DFT results

- α-quartz O2Si, pair made of B on the Si site and an interstitial Na atom, charge +1, spin 1/2, about C1 symmetry, nucleus: O with 1 B at 1.36 Å and 1 Si at 1.61 Å, 2.8 Å from the atom with the most spin: r2SCAN on HSE06 geometries (remark: not fully relaxed; in a test radical the isotropic part was over 25% off the all-electron value) isotropic ¹⁷O hyperfine constant A_iso -4.27 MHz, ¹⁷O dipolar hyperfine coupling T (A∥ = a_iso + 2T) -4.67 MHz
- HfO2 [#29], pair made of interstitial O and interstitial O, charge +1, spin 1/2, about C1 symmetry, nucleus: O with 3 Hf at 2.04 to 2.18 Å, 2.44 Å from the atom with the most spin: r2SCAN on HSE06 geometries (remark: this charge is never the stable one; the electron may be partly the host's own; in a test radical the isotropic part was over 25% off the all-electron value) isotropic ¹⁷O hyperfine constant A_iso -9.83 MHz, ¹⁷O dipolar hyperfine coupling T (A∥ = a_iso + 2T) -11.9 MHz